Calculated properties

non-crystalline In-Ga oxide of metal composition In:Ga = 1:5, O atom (bonded to 4 Ga; 3.82 Å from the defect) at interstitial H (charge +1; as a hydroxyl; nearest metals Ga at 2.3 Å, Ga at 2.5 Å, In at 2.5 Å, Ga at 2.6 Å and Ga at 3.0 Å)
functional: HSE06 on r2SCAN geometries
remark: such values missed their lab check; a learned potential made the glass
quadrupole coupling C_Q of ¹⁷O: -2.92 MHz

non-crystalline In-Ga oxide of metal composition In:Ga = 1:2, O atom (bonded to 2 In and 1 Ga at 1.82 to 2.19 Å), melt-quench model no. 6, without defects
functional: r²SCAN
remark: such values missed their lab check; a learned potential made the glass
quadrupole coupling C_Q of ¹⁷O: 5.49 MHz
field-gradient asymmetry η: 0.45

amorphous In-Ga-Zn oxide (In:Ga:Zn = 2:3:1), O atom (bonded to 4 Ga; 2.27 Å from the defect) at an O vacancy (charge +2; the missing O was bonded to 1 In and 2 Ga; nearest metals Ga at 2.3 Å, Ga at 2.4 Å, In at 2.6 Å, Zn at 2.8 Å and Ga at 3.1 Å)
functional: LAK on r2SCAN geometries
remark: such values missed their lab check; a learned potential made the glass; includes a lasting rearrangement of the glass
quadrupole coupling C_Q of ¹⁷O: 3.79 MHz